Calculated properties

DFT (r2SCAN) gives ZnSiAs$_{2}$ (zinc silicon arsenide) [P$\bar{4}$m2, No. 115] a total magnetic moment per atom of 0.0 μ_B/atom.
DFT (LDA) predicts that Rh$_{3}$Ru$_{3}$LaAs$_{4}$ [P$\bar{6}$m2, No. 187] has a density ρ of 10.44 g/cc and a D(E$_{F}$) of 0.52 per eV per atom.
DFT (r2SCAN) gives MgCu$_{2}$GeO$_{4}$ [C2/m, No. 12] a shear modulus μ of 65 GPa and a Young modulus of 171 GPa.
r²SCAN+U gives Fe$_{2}$MgLa$_{4}$O$_{12}$ [R$\bar{3}$, No. 148] a density ρ of 6.60 g/cc and an energy above the convex hull of competing phases of 51 meV per atom.
band alignment (HSE06, as a correction to r²SCAN) predicts that a (10$\bar{1}$0)-oriented Ga$_{3}$CdAs$_{3}$Te surface [P6$_{3}$mc, No. 186] (against: TiO2) has a HSE06 electron barrier height Φ$_{e}$ from rutile-phase TiO$_{2}$ of 0.77 eV, a VBO relative to rutile TiO$_{2}$ (HSE06, positive for a VBM below that of the rutile) of -3.17 eV and a HSE06 barrier height min(Φ$_{e}$, Φ$_{h}$) from TiO$_{2}$ (rutile) of -3.17 eV.
DFT (r2SCAN) gives Ir3PtGaGe3 [Pm] a density ρ of 13.85 g/cc, an energy above the convex hull of competing phases of 30 meV per atom and a D(E$_{F}$) of 0.44 per eV per atom.
hybrid DFT (HSE06) gives WAcN$_{3}$ [P4mm, No. 99] a total magnetic moment per atom of 0.0 μ_B/atom.
r²SCAN+U+rVV10 predicts that LuCu3O6 [C2/m] has a computed band-gap energy of 0.4 eV.